First-principles data

Task: estimate the r2SCAN result for rhombohedral Ag6HgF12 (space group R-3).
Answer: volume 15 Å³/atom

Q: What does r2SCAN+rVV10 give for monoclinic Tl2AcNpSe4 (space group P2/m)?
A: The electron density-of-states effective mass is 2.7 m0, the effective DOS Nc (T = 300 K) is 1.1e+20 per cm³, the CB1–CB2 separation within the CBM spin channel is 0.03 eV, the mh* is 0.78 m0, the hole density-of-states effective mass is 1.9 m0 and the effective density of states for holes at T = 300 K is 6.5e+19 per cm³.

Task: estimate the r2SCAN+rVV10 result for K4As3 (space group Cmcm).
Answer: hole effective mass along the c axis 1.2 m0, hole effective mass along the a axis 1.2 m0 and hole effective mass along the b axis 4.3 m0

Q: What does r2SCAN give for orthorhombic RbTlBe2F6 (space group Imma)?
A: The me*[100] is 0.31 m0, the me*[010] is 15 m0 and the me* along c is 21 m0.

Q: What does r2SCAN+rVV10 give for BaAgSb (space group P-6m2)?
A: The average Bader charge of Ba is 1.33 e, the average Bader charge of Ag is -0.38 e and the average Bader charge of Sb is -0.95 e.

Task: estimate the r2SCAN+rVV10 result for tetragonal Tl2SnClF5 (space group I4mm).
Answer: energy separation between the two highest valence bands 0.00 eV

Task: estimate the r2SCAN+rVV10 result for YAuSnTe3 (space group P21/m).
Answer: theoretical band gap Eg 0.6 eV

Task: estimate the r2SCAN+U+rVV10 result for monoclinic molybdenum pentafluoride (space group C2/m).
Answer: mh* along [10−1] 4.8 m0

Task: estimate the r2SCAN+rVV10 result for monoclinic Ag4GeTe3 (space group Cc).
Answer: n(Ag 4d) per atom summed over filled states 9.9, occupied Ag 4d band center relative to the valence band maximum -4.44 eV, n(Ge 4s) per atom summed over filled states 1.8, occupied Ge 4s band center relative to the valence band maximum -7.72 eV, n(Ge 4p) per atom summed over filled states 2.4 and n(Te 5s) per atom summed over filled states 1.8

Q: What does r2SCAN give for tetragonal SrRh2Zn9 (space group I4_1/amd)?
A: The CIE 1976 lightness is 82, the redness (a*) is 0.00, the CIE b* is 1 and the metric chroma C*ab is 1.

Task: estimate the r2SCAN result for monoclinic YbP2O6 (space group Cc).
Answer: n(O 2p) per atom summed over filled states 4.5 and occupied O 2p band center relative to the valence band maximum -8.29 eV

Q: What does r2SCAN give for triclinic Hf7SiO16 (space group P-1)?
A: The 11 component of the elastic stiffness tensor in Voigt notation is 338 GPa, the 12 component of the elastic stiffness tensor in Voigt notation is 148 GPa, the 13 component of the elastic stiffness tensor in Voigt notation is 146 GPa, the 22 component of the elastic stiffness tensor in Voigt notation is 227 GPa, the 23 component of the elastic stiffness tensor in Voigt notation is 82.9 GPa and the 33 component of the elastic stiffness tensor in Voigt notation is 298 GPa.

Task: estimate the HSE06 result for monoclinic KCeCl5 (space group C2/c).
Answer: theoretical band gap Eg 2.9 eV

Task: estimate the r2SCAN+U result for Ba2AcNpO6 (space group P21/c).
Answer: barium electric field gradient (Vzz) -9.35 ×10²¹ V/m², ηQ(Ba) 0.06, Ba quadrupolar coupling magnitude 53.4 MHz, Ba NQR frequency ν_NQR (highest line) 26.7 MHz, actinium electric field gradient (Vzz) 10.6 ×10²¹ V/m² and ηQ(Ac) 0.44

Q: What does r2SCAN give for tetragonal La2AgZn4Ge3 (space group P-4m2)?
A: The lanthanum electric field gradient (Vzz) is -6.29 ×10²¹ V/m², the ηQ(La) is 0.63, the La quadrupolar coupling magnitude is 31.3 MHz, the La NQR frequency ν_NQR (highest line) is 6.43 MHz, the silver electric field gradient (Vzz) is -9.44 ×10²¹ V/m² and the ηQ(Ag) is 0.00.

Task: estimate the r2SCAN result for orthorhombic Ca2Ga3Si (space group Pmm2).
Answer: hyperbolic spectral bandwidth Δ(ħω) 0.00 eV and average imaginary part of the interband relative permittivity (800–2500 nm) 6.7

Task: estimate the r2SCAN+U result for monoclinic LiAc3Cr2O9 (space group C2).
Answer: n(O 2p) per atom summed over filled states 4.8 and occupied O 2p band center relative to the valence band maximum -2.70 eV

Q: What does r2SCAN give for orthorhombic BeB2C2 (space group Pmmn)?
A: The electron density-of-states effective mass is 0.37 m0, the effective DOS Nc (T = 300 K) is 5.7e+18 per cm³, the gap to the next-higher conduction band is 1.89 eV, the mh* is 0.73 m0, the hole density-of-states effective mass is 3.3 m0 and the effective density of states for holes at T = 300 K is 1.5e+20 per cm³.

Q: What does r2SCAN give for rhombohedral UCo3 (space group R-3m)?
A: The bare plasma frequency ωpl is 2.49 eV, the root-mean-square Fermi velocity is 1.74 ×10⁵ m/s, the λ × ρ0 is 17.5 ×10⁻¹⁶ Ω m², the minimum unscreened plasma frequency is 2.17 eV, the largest intraband plasma frequency is 3.04 eV and the resistivity × MFP along the best axis is 13.2 ×10⁻¹⁶ Ω m².

Q: What does r2SCAN give for orthorhombic FeTeS (space group Pmn2_1)?
A: The average Bader charge of Fe is 0.53 e, the average Bader charge of Te is 0.14 e and the average Bader charge of S is -0.67 e.

Task: estimate the r2SCAN result for rhombohedral Nb2Cr3Ga (space group R-3m).
Answer: nearest-neighbour spacing d(Cr–Cr) 2.40 Å, shortest Cr–Ga bond length 2.52 Å and shortest Nb–Ga bond length 2.83 Å

Task: estimate the r2SCAN+U result for trigonal ZnCo2F6 (space group P-31m).
Answer: me* (∥ ab) 0.65 m0 and me* along c 0.70 m0

Task: estimate the r2SCAN+rVV10 result for Sc(NO3)2(OH)·3H2O (space group P-1).
Answer: 11 component of the elastic stiffness tensor in Voigt notation 55.6 GPa, 12 component of the elastic stiffness tensor in Voigt notation 15.5 GPa, 13 component of the elastic stiffness tensor in Voigt notation 24.7 GPa, 22 component of the elastic stiffness tensor in Voigt notation 23.9 GPa, 23 component of the elastic stiffness tensor in Voigt notation 15.8 GPa and 33 component of the elastic stiffness tensor in Voigt notation 49.2 GPa

Task: estimate the r2SCAN+U shifted to the HSE06 gap result for rhombohedral Fr2RbV3F12 (space group R-3).
Answer: direct-transition absorption onset at α = 1 × 10⁴ cm⁻¹ 3.35 eV, theoretical absorption edge offset above Eg 0.00 eV, direct-transition absorption onset at α = 10 × 10⁴ cm⁻¹ 3.37 eV, direct absorption coefficient at 589 nm 0.00 per μm and η_max of an ideal 0.5 μm thick solar cell (direct transitions only) 0.9 %